formula & symmetry & system & method & remark & result \\
\hline
Ta$_2$V$_3$CN$_4$ & No. 139 & (110) surface plane, film 6.3 angstroms in thickness & GGA-PBEsol & - & surface energy 1.42 J/m² \\
PtPb$_4$ & No. 125 & (101) surface plane, film 8.9 angstroms in thickness & GGA-PBE & doubtful: it includes the strain energy of another functional's geometry & surface energy 0.42 J/m² \\
HT-clinoenstatite magnesium metasilicate & - & (001) surface plane, film 7.4 angstroms in thickness & DFT-LDA & - & E$_{vac}$ − E$_{VBM}$ 6.20 eV \\
A15 V3Si & Pm-3n & Nb substituting for V, 1 in 24 & r²SCAN & - & DOS near E$_F$ (about ±0.4 eV) 1.138 states/eV per atom \\
Sn3GeSi2N8 & Pm & C substituting for N (site 2 of 8), 12.5% C & GGA-PBEsol & doubtful & total spin moment per cell 0.111 Bohr magnetons; maximum spin magnetic moment on a single atom 0.056 Bohr magnetons \\
CuAu-ordered GaAlAs2 & P-4m2 & - & WC & - & calculated largest energy gap near the Fermi level 0.858 eV; calculated E$_{LUMO}$ − E$_{HOMO}$ 0.858 eV \\
beta1-NiZn & - & (110) surface plane, film 9.4 angstroms in thickness & GGA-PBEsol & doubtful & DOS near E$_F$ (about ±0.2 eV) 0.444 states/eV per atom \\
NbW2SnS8 & P-6m2 & neutral W vacancy, 36-atom cell & rev-vdW-DF2 & - & DOS near E$_F$ (about ±0.4 eV) 0.299 states/eV per atom \\